Computed values

PBEsol+DMFT run on Rb2VBr6 (space group Fm-3m) finished: largest long-lived d-shell local moment in the paramagnetic state = 1.115 μ_B, largest unscreened (instantaneous) d-shell local moment = 1.754 μ_B
PBEsol+DMFT run on PtZn3 (space group Pm-3m), Mn substituting for Pt, 1 in 8 finished: largest long-lived d-shell local moment in the paramagnetic state = 2.914 μ_B, largest unscreened (instantaneous) d-shell local moment = 3.134 μ_B
PBEsol+DMFT run on manganese diboride (space group P6/mmm), substitutional fluorine on the boron site (F_{B}), substitution level 1/16 finished: largest long-lived d-shell local moment in the paramagnetic state = 1.786 μ_B, largest unscreened (instantaneous) d-shell local moment = 2.526 μ_B
PBEsol+DMFT run on Magnéli phase Ti5O9, substitutional cobalt on the titanium site (Co_{Ti}) (site 5 of 6), substitution level 1/10 finished: largest long-lived d-shell local moment in the paramagnetic state = 2.817 μ_B, largest unscreened (instantaneous) d-shell local moment = 2.860 μ_B
PBEsol+DMFT run on double perovskite MoFeCa2O6 finished: largest long-lived d-shell local moment in the paramagnetic state = 4.669 μ_B, largest unscreened (instantaneous) d-shell local moment = 4.705 μ_B
PBEsol+DMFT run on RuTi3 (space group Fm-3m), substitutional tungsten on the titanium site (W_{Ti}) (next to 4 Ru and 4 Ti), substitution level 1/24 finished: largest long-lived d-shell local moment in the paramagnetic state = 0.685 μ_B, largest unscreened (instantaneous) d-shell local moment = 1.778 μ_B
PBEsol+DMFT run on HfNi2As2 (space group P-3m1), Pt substituting for Ni, 1 in 12 finished: largest long-lived d-shell local moment in the paramagnetic state = 0.063 μ_B, largest unscreened (instantaneous) d-shell local moment = 0.995 μ_B
PBEsol+DMFT run on Ga4Co2Mn (space group P4/mmm) finished: largest long-lived d-shell local moment in the paramagnetic state = 2.281 μ_B, largest unscreened (instantaneous) d-shell local moment = 2.796 μ_B
PBEsol+DMFT run on Ru4Si3Ge3 (space group C222) finished: largest long-lived d-shell local moment in the paramagnetic state = 0.000 μ_B, largest unscreened (instantaneous) d-shell local moment = 1.440 μ_B
PBEsol+DMFT run on SnRu (space group Pm-3m) finished: largest long-lived d-shell local moment in the paramagnetic state = 0.060 μ_B, largest unscreened (instantaneous) d-shell local moment = 1.428 μ_B, quasi-particle mass in units of the bare band mass = 1.162
PBEsol+DMFT run on CoRuY2 (space group Fm-3m) finished: largest long-lived d-shell local moment in the paramagnetic state = 0.362 μ_B, largest unscreened (instantaneous) d-shell local moment = 1.470 μ_B, quasi-particle mass in units of the bare band mass = 1.433
PBEsol+DMFT run on Sn4AuCo (space group P4/mmm) finished: largest long-lived d-shell local moment in the paramagnetic state = 0.156 μ_B, largest unscreened (instantaneous) d-shell local moment = 1.363 μ_B, quasi-particle mass in units of the bare band mass = 1.198
PBEsol+DMFT run on PtBi2NiO6 (space group R3), neutral oxygen-site vacancy (V_{O}) (3-fold site), simulation box of 30 atoms finished: largest long-lived d-shell local moment in the paramagnetic state = 1.855 μ_B, largest unscreened (instantaneous) d-shell local moment = 1.903 μ_B
PBEsol+DMFT run on YRuO4 (space group P21/c), (001) surface, 7.2 Å film finished: largest long-lived d-shell local moment in the paramagnetic state = 0.600 μ_B, largest unscreened (instantaneous) d-shell local moment = 1.823 μ_B
PBEsol+DMFT run on TiMoAlN (space group P-3m1), Cl substituting for N (next to 6 Mo), 1 in 8 finished: largest long-lived d-shell local moment in the paramagnetic state = 0.159 μ_B, largest unscreened (instantaneous) d-shell local moment = 1.774 μ_B
PBEsol+DMFT run on Cr4ZnC2P (space group P-6m2), In substituting for Zn, 1 in 4 finished: largest long-lived d-shell local moment in the paramagnetic state = 0.813 μ_B, largest unscreened (instantaneous) d-shell local moment = 2.175 μ_B
PBEsol+DMFT run on Fe2HoB2(100) surface (space group I4/mmm), 3.6 Å slab finished: largest long-lived d-shell local moment in the paramagnetic state = 1.487 μ_B, largest unscreened (instantaneous) d-shell local moment = 2.179 μ_B, quasi-particle mass in units of the bare band mass = 3.358
PBEsol+DMFT run on MnCr2, (0001)-cut slab, ~12 Å thick ({111} of the parent cubic lattice) finished: largest long-lived d-shell local moment in the paramagnetic state = 0.683 μ_B, largest unscreened (instantaneous) d-shell local moment = 2.232 μ_B, quasi-particle mass in units of the bare band mass = 1.495
PBEsol+DMFT run on AlPtCo5Mo (space group Amm2) finished: largest long-lived d-shell local moment in the paramagnetic state = 0.381 μ_B, largest unscreened (instantaneous) d-shell local moment = 1.779 μ_B
PBEsol+DMFT run on FeSr2O3(001) surface (space group Immm), 12.4 Å slab finished: largest long-lived d-shell local moment in the paramagnetic state = 3.804 μ_B, largest unscreened (instantaneous) d-shell local moment = 3.852 μ_B
PBEsol+DMFT run on Ga3NiSc3Ge2 (space group P31m) finished: largest long-lived d-shell local moment in the paramagnetic state = 0.081 μ_B, largest unscreened (instantaneous) d-shell local moment = 1.001 μ_B
PBEsol+DMFT run on HfTi3CrC5 (space group R3m), neutral Hf-on-Cr antisite, 40-atom cell finished: largest long-lived d-shell local moment in the paramagnetic state = 0.488 μ_B, largest unscreened (instantaneous) d-shell local moment = 1.957 μ_B
PBEsol+DMFT run on β-dialuminium titanium pentaoxide (space group Cmcm) finished: largest long-lived d-shell local moment in the paramagnetic state = 0.020 μ_B, largest unscreened (instantaneous) d-shell local moment = 1.173 μ_B
PBEsol+DMFT run on β-molybdenum digermanide finished: largest long-lived d-shell local moment in the paramagnetic state = 0.065 μ_B, largest unscreened (instantaneous) d-shell local moment = 1.712 μ_B